Calculated properties

Q: What does DFT (LDA) give for SnSeO (P3_1) (biaxially strained by +1% in the (0001) plane)?
A: The effective mass of electrons is 0.27 m0.

Q: What does DFT-HSE06 give for Cs2NaCoC6N6 (Fm-3m) (+3.6% biaxial strain in the (001) plane) (remark: doubtful: two programs disagree under PBEsol)?
A: The effective mass of electrons is 5.68 m0.

Q: What does DFT-HSE06 give for TiMg6O8 (Fm-3m) (+2% axial strain along [001] at fixed cross-section) (remark: doubtful)?
A: The effective mass of electrons is 2.85 m0.

Q: What does WC give for AgLi2F3 (P-3m1)?
A: The effective mass of electrons is 1.01 m0.

Q: What does OFR2 give for Ag2BeF4 (I-42m)?
A: The effective mass of electrons is 0.55 m0.

Task: estimate the rMS-RPBEl result for XeC2O4F2 (C2/m) (-4.5% biaxial strain in the (100) plane).
Answer: effective mass of electrons 2.92 m0

Q: What does DFT-PBEsol give for RbCsTeSe (P3m1)?
A: The effective mass of electrons is 0.23 m0.

Task: estimate the rVV10 result for p-chloranil (C6Cl4O2) (biaxially strained by -0.75% in the (001) plane) (remark: doubtful).
Answer: effective mass of electrons 3.41 m0